First-principles data

## ordered CdSe0.75S0.25 (space group P-43m)
PBE+D3(BJ) results
remark: doubtful: it includes the strain energy of another functional's geometry
energy of mixing from CdS and CdSe in the F-43m structure: 3.628 meV/atom